Computed values

Sr2Mg4SnGe3 [P-4m2] / DFT-r2SCAN / bare Drude plasma energy 4.34 eV / minimum unscreened plasma energy over polarizations 0.66 eV / energy of the lowest-lying plasmon 12.42 eV / total solar absorptance of an opaque surface 49 % / luminous transmittance of a 10 nm thick film 26 % / spectral width of the hyperbolic regime 1.06 eV
Ge2Rh3Y [Imma, No. 74] / DFT-r2SCAN / Ge 4p orbital occupancy per atom 2.8 / Ge 4p-band center vs. E_F (occupied states) -4.24 eV
Nb3BP [Cmcm] / DFT-r2SCAN / G 110 GPa / elastic modulus 281 GPa / Poisson ratio (ν) 0.28 / volumetric mass density 7.30 g/cm^3 / incompressibility K 208 GPa / A^U 0.52
ScAuZnGa [F-43m] / DFT-r2SCAN / imaginary part of the interband dielectric function at 0.5 eV 17 / imaginary part of the interband dielectric function at 0.75 eV 13 / imaginary part of the interband dielectric function at 1 eV 27 / imaginary part of the interband dielectric function at 1.25 eV 50 / imaginary part of the interband dielectric function at 1.5 eV 37 / imaginary part of the interband dielectric function at 2 eV 18
CoO6Sc2Sn [R3, No. 146] / r2SCAN+U / mean atoms-in-molecules (AIM) charge on Co 1.41 e / mean atoms-in-molecules (AIM) charge on Sc 2.11 e / mean atoms-in-molecules (AIM) charge on Sn 2.51 e / mean atoms-in-molecules (AIM) charge on O -1.36 e
Ti5AlSb3 [P63/mcm] / DFT-r2SCAN / volume per atom 17.9 Å³ per atom
AlNi2 [C2/m, No. 12] / DFT-r2SCAN / E_f -0.50 eV atom⁻¹
AgPS3 [C2/m, No. 12] / DFT-r2SCAN / E_f -0.24 eV atom⁻¹